Calculated properties

At the DFT-r2SCAN level, Zr2Cu2Si2AsP (001) [P4mm] (top layer 2 Cu, then P and, on the other side, top layer As, then Zr) shows an average surface energy of 1.44 J/m² and a mean tensile surface stress averaged over in-plane directions of 1.5 N/m. At the DFT-r2SCAN level, Zr4Ir2N (111) [Fd-3m] (top layer Zr3N, then Ir and, on the other side, top layer Ir, then 3 Zr) shows an average surface energy of 2.06 J/m² and a mean tensile surface stress averaged over in-plane directions of 2.2 N/m.